First-principles data

| formula | symmetry | functional | result |
|---|---|---|---|
| YCuZnP₂ | P3m1 | HSE06 hybrid DFT | theoretical band gap 0.49 eV |
| half-Heusler NbCoSb | F4̄3m | r2SCAN meta-GGA | interband ε2 (3 eV) 17; interband ε2 (5 eV) 10 |
| Ba₂Sr₆Mg | P6̄m2 | r2SCAN meta-GGA | states at the Fermi level 0.60 per eV per atom |
| LaNi2Cu3 | P6/mmm | r2SCAN meta-GGA | interband ε2 (0.5 eV) 102; interband ε2 (0.75 eV) 92; interband ε2 (1 eV) 50; interband ε2 (1.25 eV) 35; interband ε2 (1.5 eV) 27; interband ε2 (2 eV) 18 |
| SrAu₆InSb₂ | Cmcm | r2SCAN meta-GGA | mean Bader charge (Sr) 1.49 e; mean Bader charge (Au) -0.47 e; mean Bader charge (In) 0.81 e; mean Bader charge (Sb) 0.26 e |
| Fe3RhSb8 | P2/m | r2SCAN meta-GGA | mean Bader charge (Fe) 0.09 e; mean Bader charge (Rh) -0.56 e; mean Bader charge (Sb) 0.04 e |
| C₁₁H₁₁N₃S₂ | P1̄ | r2SCAN+rVV10 shifted to the HSE06 gap | refractive index at long wavelengths 1.90; electronic permittivity 3.59; refractive index at 589 nm 1.97; birefringence at long wavelengths 0.383; birefringence at 589 nm 0.456; Abbe number 15 |
| tungsten ditelluride | C2/m | r2SCAN+rVV10 | elastic constant (C44) 52.3 GPa; elastic constant (C55) 13.0 GPa; elastic constant (C66) 19.4 GPa; elastic constant (C15) 0.9 GPa; elastic constant (C25) -3.1 GPa; elastic constant (C35) -32.5 GPa |
| Y₂PdCu₃ | Fmmm | r2SCAN meta-GGA | resistivity times mean free path along worst axis 15.8 ×10⁻¹⁶ Ω m² |
| AgGa₅S₈ | P4̄2m | r2SCAN meta-GGA | band centre from the valence band top (filled shells, S 3p) -3.29 eV |
| ZrRhPdPt | Pmmm | r2SCAN meta-GGA | colour CIELAB (L*) 81; colour CIELAB (a*) -1; colour CIELAB (b*) -2; colour CIELAB (C*) 2 |
| Ca4Ag3Bi8 | P-4m2 | r2SCAN+rVV10 | electrons per atom (filled shells, Ag 4d) 9.8; band centre from the Fermi level (filled shells, Ag 4d) -5.00 eV; electrons per atom (filled shells, Bi 6s) 1.9; band centre from the Fermi level (filled shells, Bi 6s) -10.81 eV; electrons per atom (filled shells, Bi 6p) 3.8; band centre from the Fermi level (filled shells, Bi 6p) -2.29 eV |
| Fr4HgP2 | R-3m | r2SCAN + SOC | valence spin splitting 0.00 meV; valence spin splitting coefficient α 0.00 eV Å; conduction spin splitting 0.00 meV; conduction spin splitting coefficient α 0.00 eV Å |
| RbHPO₃F | P2₁/c | HSE06 hybrid DFT | theoretical band gap 7.15 eV |
| ZrRu₄Sn₃ | I4/mmm | r2SCAN meta-GGA | electrons per atom (filled shells, Sn 5p) 2.5; band centre from the Fermi level (filled shells, Sn 5p) -4.77 eV |
| C₂₆H₃₂N₈O₆S₂ | P1̄ | HSE06 hybrid DFT | theoretical least direct gap 3.63 eV; theoretical band gap with spin-orbit coupling 3.63 eV |